Simulation summary

Formula; Symmetry; Case; Theory; Root-mean-square displacement of Zn along one axis at 298 K by PBEsol [Å]
Rh4Zn3Sn; P4/mmm; element: Zn; PBEsol, harmonic; 0.072